First-principles data

Formula; Symmetry; Functional; Result
CaTaIr; P4/nmm; r2SCAN meta-GGA; "intraband plasma frequency 3.99 eV; square root of the mean-square Fermi velocity 4.99 ×10⁵ m/s; ρ·λ 16.0 ×10⁻¹⁶ Ω m²; lowest Drude plasma frequency 1.99 eV; largest intraband plasma frequency 4.69 eV; resistivity–mean free path product along the best axis 11.7 ×10⁻¹⁶ Ω m²"
La6Sn2CO; Fm-3m; r2SCAN meta-GGA; "intraband plasma frequency 3.37 eV; square root of the mean-square Fermi velocity 4.47 ×10⁵ m/s; ρ·λ 20.1 ×10⁻¹⁶ Ω m²"
Ag₃MnBr₂F₆; C2/m; r2SCAN+U; "intraband plasma frequency 1.37 eV; square root of the mean-square Fermi velocity 1.59 ×10⁵ m/s; ρ·λ 45.3 ×10⁻¹⁶ Ω m²; lowest Drude plasma frequency 0.88 eV; largest intraband plasma frequency 1.66 eV; resistivity–mean free path product along the best axis 32.3 ×10⁻¹⁶ Ω m²"
Ti₄Mn₃Cu; Pmmm; r2SCAN meta-GGA; "intraband plasma frequency 4.36 eV; square root of the mean-square Fermi velocity 3.23 ×10⁵ m/s; ρ·λ 9.42 ×10⁻¹⁶ Ω m²; lowest Drude plasma frequency 3.78 eV; largest intraband plasma frequency 4.82 eV; resistivity–mean free path product along the best axis 6.83 ×10⁻¹⁶ Ω m²"
Th₂OsI₂; R3̄m; r2SCAN+rVV10; "intraband plasma frequency 1.77 eV; square root of the mean-square Fermi velocity 4.22 ×10⁵ m/s; ρ·λ 68.5 ×10⁻¹⁶ Ω m²; lowest Drude plasma frequency 0.21 eV; largest intraband plasma frequency 2.17 eV; resistivity–mean free path product along the best axis 45.9 ×10⁻¹⁶ Ω m²"
YScHf; Cmcm; r2SCAN meta-GGA; "intraband plasma frequency 2.78 eV; square root of the mean-square Fermi velocity 2.55 ×10⁵ m/s; ρ·λ 17.3 ×10⁻¹⁶ Ω m²; lowest Drude plasma frequency 1.87 eV; largest intraband plasma frequency 3.26 eV; resistivity–mean free path product along the best axis 13.5 ×10⁻¹⁶ Ω m²"
Sc₅Ru₄Pt; P4/mmm; r2SCAN meta-GGA; "intraband plasma frequency 5.70 eV; square root of the mean-square Fermi velocity 6.25 ×10⁵ m/s; ρ·λ 10.3 ×10⁻¹⁶ Ω m²; lowest Drude plasma frequency 5.46 eV; largest intraband plasma frequency 5.82 eV; resistivity–mean free path product along the best axis 9.73 ×10⁻¹⁶ Ω m²"
ScNiZn₂; Cmcm; r2SCAN meta-GGA; "intraband plasma frequency 4.50 eV; square root of the mean-square Fermi velocity 4.70 ×10⁵ m/s; ρ·λ 12.2 ×10⁻¹⁶ Ω m²; lowest Drude plasma frequency 3.08 eV; largest intraband plasma frequency 5.07 eV; resistivity–mean free path product along the best axis 9.28 ×10⁻¹⁶ Ω m²"
CaScAg₂; P4/mmm; r2SCAN meta-GGA; "intraband plasma frequency 5.03 eV; square root of the mean-square Fermi velocity 5.25 ×10⁵ m/s; ρ·λ 10.8 ×10⁻¹⁶ Ω m²; lowest Drude plasma frequency 4.48 eV; largest intraband plasma frequency 5.28 eV; resistivity–mean free path product along the best axis 10.3 ×10⁻¹⁶ Ω m²"
La₄Ir₂Br; R3̄m; r2SCAN+rVV10; "intraband plasma frequency 2.28 eV; square root of the mean-square Fermi velocity 3.24 ×10⁵ m/s; ρ·λ 32.6 ×10⁻¹⁶ Ω m²; lowest Drude plasma frequency 1.44 eV; largest intraband plasma frequency 2.60 eV; resistivity–mean free path product along the best axis 26.0 ×10⁻¹⁶ Ω m²"
Rh5AuZn6; Immm; r2SCAN meta-GGA; "intraband plasma frequency 5.22 eV; square root of the mean-square Fermi velocity 6.06 ×10⁵ m/s; ρ·λ 12.2 ×10⁻¹⁶ Ω m²; lowest Drude plasma frequency 4.80 eV; largest intraband plasma frequency 5.67 eV; resistivity–mean free path product along the best axis 10.8 ×10⁻¹⁶ Ω m²"
Au₆In₅; Cmmm; r2SCAN meta-GGA; "intraband plasma frequency 6.22 eV; square root of the mean-square Fermi velocity 9.71 ×10⁵ m/s; ρ·λ 13.0 ×10⁻¹⁶ Ω m²; lowest Drude plasma frequency 5.29 eV; largest intraband plasma frequency 6.96 eV; resistivity–mean free path product along the best axis 10.7 ×10⁻¹⁶ Ω m²"
TaAu₃; P4/mmm; r2SCAN meta-GGA; "intraband plasma frequency 6.56 eV; square root of the mean-square Fermi velocity 7.47 ×10⁵ m/s; ρ·λ 9.09 ×10⁻¹⁶ Ω m²; lowest Drude plasma frequency 5.15 eV; largest intraband plasma frequency 7.16 eV; resistivity–mean free path product along the best axis 7.73 ×10⁻¹⁶ Ω m²"
LaScNi₂Al₄; Amm2; r2SCAN meta-GGA; "intraband plasma frequency 3.37 eV; square root of the mean-square Fermi velocity 3.47 ×10⁵ m/s; ρ·λ 17.5 ×10⁻¹⁶ Ω m²; lowest Drude plasma frequency 2.63 eV; largest intraband plasma frequency 3.90 eV; resistivity–mean free path product along the best axis 13.7 ×10⁻¹⁶ Ω m²"
MgZr2Au2; P4/mbm; r2SCAN meta-GGA; "intraband plasma frequency 3.31 eV; square root of the mean-square Fermi velocity 3.73 ×10⁵ m/s; ρ·λ 17.4 ×10⁻¹⁶ Ω m²; lowest Drude plasma frequency 2.65 eV; largest intraband plasma frequency 4.34 eV; resistivity–mean free path product along the best axis 10.6 ×10⁻¹⁶ Ω m²"
Ti₂NiPd₆; Fmmm; r2SCAN meta-GGA; "intraband plasma frequency 3.59 eV; square root of the mean-square Fermi velocity 4.88 ×10⁵ m/s; ρ·λ 20.6 ×10⁻¹⁶ Ω m²; lowest Drude plasma frequency 3.14 eV; largest intraband plasma frequency 4.04 eV; resistivity–mean free path product along the best axis 16.8 ×10⁻¹⁶ Ω m²"
Ba2Mg6Zn3; P-62m; r2SCAN meta-GGA; "intraband plasma frequency 3.79 eV; square root of the mean-square Fermi velocity 4.14 ×10⁵ m/s; ρ·λ 16.6 ×10⁻¹⁶ Ω m²; lowest Drude plasma frequency 3.11 eV; largest intraband plasma frequency 4.88 eV; resistivity–mean free path product along the best axis 9.89 ×10⁻¹⁶ Ω m²"
La₂Pt₄GaSb₃; P4̄m2; r2SCAN meta-GGA; "intraband plasma frequency 4.23 eV; square root of the mean-square Fermi velocity 6.22 ×10⁵ m/s; ρ·λ 18.5 ×10⁻¹⁶ Ω m²; lowest Drude plasma frequency 3.36 eV; largest intraband plasma frequency 4.61 eV; resistivity–mean free path product along the best axis 15.6 ×10⁻¹⁶ Ω m²"
MgPdTe; F4̄3m; r2SCAN meta-GGA; "intraband plasma frequency 0.60 eV; square root of the mean-square Fermi velocity 3.15 ×10⁵ m/s; ρ·λ 462 ×10⁻¹⁶ Ω m²"
Pd₈Cu₂Sb; C2/m; r2SCAN meta-GGA; "intraband plasma frequency 3.87 eV; square root of the mean-square Fermi velocity 4.24 ×10⁵ m/s; ρ·λ 16.3 ×10⁻¹⁶ Ω m²; lowest Drude plasma frequency 3.42 eV; largest intraband plasma frequency 4.21 eV; resistivity–mean free path product along the best axis 14.4 ×10⁻¹⁶ Ω m²"
Ti₆IrCu; I4/mmm; r2SCAN meta-GGA; "intraband plasma frequency 2.98 eV; square root of the mean-square Fermi velocity 2.28 ×10⁵ m/s; ρ·λ 13.9 ×10⁻¹⁶ Ω m²; lowest Drude plasma frequency 2.61 eV; largest intraband plasma frequency 3.14 eV; resistivity–mean free path product along the best axis 12.7 ×10⁻¹⁶ Ω m²"
Ti2MnGa; P4/mmm; r2SCAN meta-GGA; "intraband plasma frequency 2.56 eV; square root of the mean-square Fermi velocity 3.48 ×10⁵ m/s; ρ·λ 28.8 ×10⁻¹⁶ Ω m²; lowest Drude plasma frequency 2.47 eV; largest intraband plasma frequency 2.72 eV; resistivity–mean free path product along the best axis 23.1 ×10⁻¹⁶ Ω m²"
LaPd4Ge; Cmmm; r2SCAN meta-GGA; "intraband plasma frequency 3.93 eV; square root of the mean-square Fermi velocity 4.67 ×10⁵ m/s; ρ·λ 16.1 ×10⁻¹⁶ Ω m²; lowest Drude plasma frequency 3.13 eV; largest intraband plasma frequency 4.29 eV; resistivity–mean free path product along the best axis 13.0 ×10⁻¹⁶ Ω m²"
Hf₂Pd₃; C2/m; r2SCAN meta-GGA; "intraband plasma frequency 3.84 eV; square root of the mean-square Fermi velocity 4.72 ×10⁵ m/s; ρ·λ 17.1 ×10⁻¹⁶ Ω m²; lowest Drude plasma frequency 3.22 eV; largest intraband plasma frequency 4.33 eV; resistivity–mean free path product along the best axis 14.8 ×10⁻¹⁶ Ω m²"
Sr2Ag4GaAl3; P-4m2; r2SCAN meta-GGA; "intraband plasma frequency 5.37 eV; square root of the mean-square Fermi velocity 7.39 ×10⁵ m/s; ρ·λ 13.1 ×10⁻¹⁶ Ω m²; lowest Drude plasma frequency 4.33 eV; largest intraband plasma frequency 5.82 eV; resistivity–mean free path product along the best axis 10.7 ×10⁻¹⁶ Ω m²"
Ba₃YIr₂O₉; P6₃/mmc; r2SCAN meta-GGA; "intraband plasma frequency 0.67 eV; square root of the mean-square Fermi velocity 1.01 ×10⁵ m/s; ρ·λ 119 ×10⁻¹⁶ Ω m²; lowest Drude plasma frequency 0.65 eV; largest intraband plasma frequency 0.71 eV; resistivity–mean free path product along the best axis 114 ×10⁻¹⁶ Ω m²"
Mg₂MoRu; P4mm; r2SCAN meta-GGA; "intraband plasma frequency 3.30 eV; square root of the mean-square Fermi velocity 4.91 ×10⁵ m/s; ρ·λ 22.5 ×10⁻¹⁶ Ω m²; lowest Drude plasma frequency 1.60 eV; largest intraband plasma frequency 3.88 eV; resistivity–mean free path product along the best axis 16.3 ×10⁻¹⁶ Ω m²"
Y₂Ta₄Al₃C₃; C2/c; r2SCAN meta-GGA; "intraband plasma frequency 2.29 eV; square root of the mean-square Fermi velocity 2.79 ×10⁵ m/s; ρ·λ 28.3 ×10⁻¹⁶ Ω m²; lowest Drude plasma frequency 2.04 eV; largest intraband plasma frequency 2.67 eV; resistivity–mean free path product along the best axis 21.7 ×10⁻¹⁶ Ω m²"
Ca₂LaAl₆; P6/mmm; r2SCAN meta-GGA; "intraband plasma frequency 4.20 eV; square root of the mean-square Fermi velocity 5.83 ×10⁵ m/s; ρ·λ 17.1 ×10⁻¹⁶ Ω m²; lowest Drude plasma frequency 3.46 eV; largest intraband plasma frequency 5.39 eV; resistivity–mean free path product along the best axis 10.7 ×10⁻¹⁶ Ω m²"
Sr₂InGeS₅; Cmc2₁; r2SCAN meta-GGA; "intraband plasma frequency 2.39 eV; square root of the mean-square Fermi velocity 9.35 ×10⁵ m/s; ρ·λ 85.7 ×10⁻¹⁶ Ω m²; lowest Drude plasma frequency 0.44 eV; largest intraband plasma frequency 4.08 eV; resistivity–mean free path product along the best axis 31.1 ×10⁻¹⁶ Ω m²"
Ni12GeSb3; P4/mmm; r2SCAN meta-GGA; "intraband plasma frequency 3.22 eV; square root of the mean-square Fermi velocity 2.48 ×10⁵ m/s; ρ·λ 13.2 ×10⁻¹⁶ Ω m²; lowest Drude plasma frequency 2.82 eV; largest intraband plasma frequency 3.41 eV; resistivity–mean free path product along the best axis 11.5 ×10⁻¹⁶ Ω m²"
Ti5Mn4Pd; P4/mmm; r2SCAN meta-GGA; "intraband plasma frequency 3.11 eV; square root of the mean-square Fermi velocity 3.37 ×10⁵ m/s; ρ·λ 18.4 ×10⁻¹⁶ Ω m²; lowest Drude plasma frequency 1.58 eV; largest intraband plasma frequency 3.64 eV; resistivity–mean free path product along the best axis 13.4 ×10⁻¹⁶ Ω m²"